cubic perovskite CaSnO3 was studied in PBE (remark: doubtful), where its directional harmonic mean hole mass ⟨1/mh*⟩⁻¹ equals 1.054 m0. tetragonal Li2SrGeS4 [I-42m, no. 121] (-0.8% biaxial strain parallel to (001)) was studied in GLLB-SC, where its directional harmonic mean hole mass ⟨1/mh*⟩⁻¹ equals 0.845 m0. Within PBEsol, CdSc2O4 [Fd-3m] (remark: doubtful) is found to have a directional harmonic mean hole mass ⟨1/mh*⟩⁻¹ of 0.860 m0. Within PBEsol, monoclinic LaSn2TaO6 [C2/m, no. 12] is found to have a directional harmonic mean hole mass ⟨1/mh*⟩⁻¹ of 0.972 m0. CsRb3H2Br2 [I4/mmm] was studied in PBE, where its directional harmonic mean hole mass ⟨1/mh*⟩⁻¹ equals 1.563 m0, its G_VRH equals 6.47 GPa, its polycrystalline Young's modulus (Hill) equals 16.28 GPa, its elastic stiffness constant C11 equals 25.33 GPa and its elastic stiffness constant C12 equals 4.56 GPa. Within GLLB-SC, rhombohedral ordered Mg0.5Zn0.5O [R-3m, no. 166] (+1% biaxial strain parallel to (0001)) (remark: doubtful) is found to have a directional harmonic mean hole mass ⟨1/mh*⟩⁻¹ of 1.383 m0. Within PBEsol, rhombohedral ordered Sc0.6In0.4N [R-3m, no. 166] is found to have a directional harmonic mean hole mass ⟨1/mh*⟩⁻¹ of 0.400 m0. W2MoO9 [Cmmm] was studied in PBEsol (remark: doubtful: the gap is so narrow that the bands may be inverted), where its directional harmonic mean hole mass ⟨1/mh*⟩⁻¹ equals 1.853 m0. Within r2SCAN, monoclinic InAlPAs [Pm, no. 6] is found to have a directional harmonic mean hole mass ⟨1/mh*⟩⁻¹ of 0.241 m0. monoclinic SnPtS4 [C2/m, no. 12] (+1.5% biaxial strain parallel to (001)) was studied in GLLB-SC, where its directional harmonic mean hole mass ⟨1/mh*⟩⁻¹ equals 0.687 m0. Within PBE, monoclinic TiCl4 [P2/c, no. 13] (remark: doubtful) is found to have a directional harmonic mean hole mass ⟨1/mh*⟩⁻¹ of 1.288 m0. Within PBE, rhombohedral Ca4HfO6 [R-3c, no. 167] is found to have a directional harmonic mean hole mass ⟨1/mh*⟩⁻¹ of 1.832 m0.